1. Os1 Sn2 (Fmmm): BEEF-vdW DOS near EF (about ±0.4 eV) 0.691 states/eV per atom
2. Xe (P63/mmc), at a pressure of 2 GPa: HSE06+D3 V/N 49.0 A^3/atom
3. Bi1 Cs2 I6 In1 (R3): DFT (PBEsol) (remark: doubtful: the cell's symmetry or starting geometry may have kept it from a lower structure) theoretical Eg (direct) 0.448 eV
4. Ba1 Co1 Fe1 O8 P2 (R3): r2SCAN meta-GGA conduction-band effective mass 3.84 m_0